* In2Sb2STe5, sheet, on the lattice of Bi2Sb2STe5: DFT (PBE) (remark: doubtful) E_vac − E_VBM 5.51 eV
* Ge3SiO8 [P2/m, no. 10], +0.8% uniaxial strain along [001]: DFT (PBE) largest Ge–ligand distance in the first coordination shell 1.967 Å, average transverse strain -0.238 %
* Al4P2AsSb [Pm, no. 6]: DFT (PBE) formation energy per atom -0.42 eV atom⁻¹
* Sn5MgO6 [P4mm], +2.25% biaxial strain in the (001) plane, other dimensions held: DFT-LDA effective mass of electrons 0.34 mₑ
* defect chalcopyrite ZnIn2Te4, at 3 GPa: DFT (PBEsol) calculated min. direct gap 0.843 eV; vs measured: ZnIn2Te4 (I-4) at ambient pressure: smallest direct gap = 1.87 eV (reflectivity)
* Al2O2Te [I4/mmm, no. 139]: vdW-DF-cx calculated E_gap 0.00 eV
* ScTaO4 [P-4m2], on the lattice of YTaO4: GW (G₀W₀@PBE) calculated E_gap 3.93 eV
* Mg4SSeTe2 [Pm, no. 6], Pm order with 46% unlike pairs: PET-OMAD-S (machine-learned potential) V/N 28.5 Å^3/atom
* TlAlSSe [R3m], +1.5% biaxial strain in the (0001) plane: PET-OMat-S (machine-learned potential) V/N 23.3 Å^3/atom
* HfZrN2 [P-6m2, no. 187], +2.25% biaxial strain in the (10-10) plane: DFT (PBEsol) (remark: doubtful) mean Fermi velocity ⟨vF⟩ 4.741 10⁵ m/s
* Hf2TaMoSi4 [Pmm2, no. 25]: DFT (PBEsol) calculated E_gap 0.00 eV
* InAlP2 [P-4m2, no. 115]: r2SCAN meta-GGA elastic constant C33 114.2 GPa, elastic constant C44 54.16 GPa
* graphite (C) [P6_3/mmc, no. 194], -0.8% biaxial strain in the (0001) plane: GFN1-xTB (tight binding) min. optical phonon freq. at Γ (imag. as negative) 22.97 cm-1
* VCo2Ge [Fm-3m, no. 225], at 8 GPa: DFT (PBEsol) unit-cell parameter a 5.628 Å, calculated density 8.998 g/cc, nearest-neighbor distance averaged over all atoms 2.437 Å
* GaAlN2 [Cm]: r2SCAN meta-GGA calculated min. direct gap 3.596 eV
* MnP-type PdSi [Pnma], +2.4% biaxial strain in the (010) plane: DFT (PBEsol) density of electronic states g(E) within roughly 0.2 eV on either side of the Fermi level 0.275 states/eV per atom, strain energy per atom 6.100 meV/atom, average in-plane stress (tensile positive) 2.520 GPa